Simulation summary

| formula | space group | case | theory | remark | result |
|---|---|---|---|---|---|
| cobalt zinc silicide (CoZnSi) | P21/m, #11 | - | r2SCAN meta-GGA | - | bulk modulus K 130 GPa |
| In4Al4SbAs7 | R3m | - | PET-MAD-S 1.6 (machine-learned potential) | - | volume per atom 26.3 Å³/atom |
| ScHfCo4 | F-43m | - | r2SCAN meta-GGA | - | room-temperature resistivity 35.6 μΩ cm |
| Hf3SSe2Te3 | P3m1, #156 | - | rev-vdW-DF2 | doubtful: it includes the strain energy of another functional's geometry | formation energy from the elements -1.15 eV per atom |
| K3BAs2 | C2/c, #15 | - | vdW-DF | - | formation energy from the elements -0.53 eV per atom |
| ordered GaP0.8As0.2 | Imm2, #44 | - | r2SCAN+D3(BJ) | doubtful | conduction-band effective mass 0.34 m_e |
| Al2BP2As | P3m1, #156 | -0.5% equibiaxial strain in (0001) | r2SCAN meta-GGA | - | a-axis length 3.692 Å; lattice parameter c 9.237 Å; mass density 3.071 g cm⁻³; average nearest-neighbor distance 2.183 Å; smallest first-neighbour distance of boron 1.969 Å; distance from B to its farthest first-shell neighbor 1.969 Å |
| Ga4PAs2Sb | I-4, #82 | -3% strain applied along the [110] axis | HSE06 hybrid DFT | - | volume per atom 23.2 Å³/atom |
| RbCdClBr2 | P21/m, #11 | +1.5% equibiaxial strain in (001) | HSE06 hybrid DFT | - | calculated smallest direct gap 4.291 eV |
| Ta-Pt-Co-Al compound TaPtCoAl | P4mm, #99 | - | PET-OMat-S (machine-learned potential) | without LO-TO splitting | ω_max(Γ) 343 cm-1 |
| Sc-Ni-Au compound ScNi4Au | F-43m, #216 | +2.4% strain applied along the [111] axis | GGA-PBEsol | - | volume per atom 12.8 Å³/atom |
| SiGe3C4 | P-43m | - | r2SCAN meta-GGA | - | mass density 5.302 g cm⁻³; average nearest-neighbor distance 1.928 Å; a-axis length 4.516 Å; mean nearest-neighbour (NN) distance of silicon for a coordination number of 4 1.900 Å; mean nearest-neighbour (NN) distance of germanium for a coordination number of 4 1.975 Å |
| tantalum titanium nitride (Ta2TiN3) | Amm2, #38 | - | SevenNet-0 (machine-learned potential) | - | volume per atom 10.7 Å³/atom |
| In2AlGaP3As | Cm, #8 | +1% equibiaxial strain in (010) | GGA-PBEsol | - | minimum optical phonon frequency ω_min at the Γ point (imaginary modes negative) 62.10 cm-1 |
| RuRh2Zn | Cmmm | - | GGA-PBEsol | - | bulk modulus K 256 GPa |
| ordered Sn0.2Ge0.8 | R3m, #160 | - | CHGNet 0.3.0 (machine-learned potential) | without LO-TO splitting | ω_max(Γ) 204 cm-1 |
| Ti2N2O | I4/mmm | on the lattice of Hf2N2O | DFT-LDA | - | calculated smallest direct gap 0.986 eV |
| ordered Mg1.75Zn0.25Si | P-43m, #215 | - | r2SCAN meta-GGA | without LO-TO splitting | ω_max(Γ) 339 cm-1 |
| PtIn2 | Fm-3m | +4.5% shear strain between [110] and [001] | r2SCAN meta-GGA | - | average nearest-neighbor distance 2.749 Å; smallest first-neighbour distance of platinum 2.749 Å; distance from Pt to its farthest first-shell neighbor 2.803 Å |
| Ti-Ru-Ag-Pt compound TiRuAgPt | Pmmm, #47 | - | MACE-MPA-0 (machine-learned potential) | - | shear modulus (VRH average) 74.56 GPa; isotropic Young's modulus in the Voigt–Reuss–Hill (VRH) scheme 197.7 GPa; Poisson's ratio (Hill) 0.326; polycrystalline longitudinal sound velocity 4.857 km s⁻¹; isotropic aggregate V_S 2.470 km s⁻¹; Debye temperature Θ_D from the average sound velocity 331.6 K |
| Mg3S2Se | Cc, #9 | - | r2SCAN meta-GGA | - | calculated bandgap 3.74 eV |
| L10 FePt | - | - | r2SCAN meta-GGA | - | minimum optical phonon frequency ω_min at the Γ point (imaginary modes negative) 159.1 cm-1 |
| calcium gallium nitride (CaGaN) | P42/mmc, #131 | - | r2SCAN meta-GGA | - | formation energy from the elements -0.47 eV per atom |
| SnPbGe3Si3 | Pm, #6 | - | GGA-PBEsol | - | average DOS within approximately ±0.2 eV of the Fermi level 0.073 states/eV per atom |